DFT results

Within DFT (r2SCAN), a potassium substitutional on sodium in NaBi2 (space group Fd-3m, No. 227) (12.5% K-doped) (remark: doubtful) is found to have an average DOS within approximately ±0.4 eV of the Fermi level of 0.263 states/eV per atom.